DFT results

HgCd3Se3Te (No. 156), cell parameters taken from HgZn3Se3Te by DFT-HSE06 => theoretical minimum direct band gap 0.653 eV